Simulation summary

| Compound | Space group | Method | Result |
|---|---|---|---|
| NbIrCuGa | F4̄3m | r2SCAN + spin-orbit coupling | hole-band spin splitting 0.00 meV; k-linear spin-splitting coefficient of the valence band 0.09 eV Å; conduction band spin-splitting energy 0.00 meV |
| Cs₂ThS₃ | C2/m | r2SCAN + spin-orbit coupling | hole-band spin splitting 0.00 meV; k-linear spin-splitting coefficient of the valence band 0.00 eV Å; conduction band spin-splitting energy 0.00 meV; linear spin-splitting coefficient of the conduction band 0.00 eV Å |